TASK predicts that O vacancy near the amorphous Al2O3/amorphous InGaZn4O7 interface (0.7 Å into the amorphous Al2O3 from interface 1) (remark: one site in one model; a metastable level in HSE06; includes a wider rearrangement of the stack; the same calculation in HSE06 missed its lab check) has a trap energy ET − EV for the +1/0 transition, with respect to the a-InGaZn4O7 valence band of 1.77 eV.
ωB97X-D3(BJ) gives gaseous TiCpMe3⁺ (doublet, rearranged, cation of: (cyclopentadienyl)trimethyltitanium) a shortest Ti–C interatomic distance of 2.047 Å.
DFT (PBEsol) gives the band of the Si-Si stretch of SiH2 bonded to two Si (mixed with the Si-Si stretch of SiH3 bonded to Si; motion of the slab's own bonds; one mode per cell) at the reacting site after the step Si2H6(g) → Si2H5* + H* (at the two atoms of one dimer (bare Si and bare Si)) on clean Si0.25Ge0.75(001)-2×1 (2.5 nm² cell) (remark: not checked against measurements; the product may have lower forms) an out-of-plane IR intensity per cell of 1.8 km/mol.
PBE0-D3(BJ)//ωB97X-D3(BJ) gives the gas-phase ligand exchange SiHCl3 + AlCl3 → SiCl4 + AlHCl2 (remark: not checked against measurements) a H(TS) − H(separated reactants) at 298 K on the singlet (S = 0) surface of 70.5 kJ/mol.
CCSD(T)//ωB97X-D3(BJ) predicts that the gas-phase silylation SiHCl3 + Si2H6 → SiH3SiHCl2 + SiH3Cl (remark: not checked against measurements) has a H(TS) − H(separated reactants) at 298 K on the singlet (S = 0) surface of 260.5 kJ/mol.
optB88-vdW//r2SCAN+rVV10 predicts that the reaction Hf(NMe2)4 → Hf(NMe2)3* + NMe2* (Hf(NMe2)4 = tetrakis(dimethylamido)hafnium) at a full inhibitor layer of benzenethiol (bound by PhSH → C6H5* + S* + ½ H2; 1.9 per nm²) on clean Ru(0001) (1.57 nm² cell) (remark: not checked against measurements; an unconfirmed saddle; the inhibitors move aside, over an unknown barrier) has a transition-state energy relative to the separated reactants of 0.95 eV, a reaction barrier from the adsorbed state of 1.98 eV and a TS energy on the inhibited surface relative to that on the uninhibited surface, each at its best site of 3.52 eV.
HSE06 on r2SCAN geometries predicts that an O atom (bonded to 2 In and 2 Zn at 1.95 to 2.50 Å) in InGaZnO4 (amorphous, quench rate = 270 K/ps) (defect-free, quenched sample 8) (remark: such values missed their lab check; a learned potential made the glass) has a ¹⁷O quadrupole coupling C_Q (eQV_zz/h) of 2.26 MHz.
DFT (PBEsol) predicts that monoclinic (P21/c) Hf0.5Zr0.5O2 with Y on 12.5% of the cation sites and W on 6.25% of the cation sites (stress-free, one quasi-random Hf13Zr13Y4W2O64 cell) (remark: not checked against measurements) has a theoretical Eg (counting any defect levels) of 2.42 eV.